InGaZnO4 (amorphous, low density, 5.24 g/cm³), Zn atom (bonded to 3 O and 1 H; to 5 O without the defect; 1.63 Å from the defect) at an O vacancy holding one H (charge -1; as H on metal; the missing O was bonded to 1 In, 1 Ga and 1 Zn; nearest metals Zn at 1.6 Å, Ga at 2.1 Å, In at 2.7 Å, In at 3.6 Å and In at 3.7 Å); r2SCAN (remark: such values missed their lab check; a learned potential made the glass; metals trap two of the electrons, and in HSE06 such forms are almost never as stable as charge +1; includes a lasting rearrangement of the glass); ⁶⁷Zn C_Q -23.2 MHz; EFG tensor asymmetry 0.11